DFT results

LDA predicts that BaLuTe2Br (space group #123) (remark: without LO-TO splitting) has a top zone-centre optical mode of 235 cm-1. PET-OMat-S (machine-learned potential) gives Hf4TlGaN2 (space group #187) (remark: without LO-TO splitting) a top zone-centre optical mode of 523 cm-1. SevenNet-l3i5 (machine-learned potential) predicts that IrAu7 (space group #225) (remark: without LO-TO splitting) has a top zone-centre optical mode of 132 cm-1. PBEsol predicts that PbSn2S3 (space group P-3m1) (on the lattice of PbSn2Se3) (remark: without LO-TO splitting) has a top zone-centre optical mode of 207 cm-1.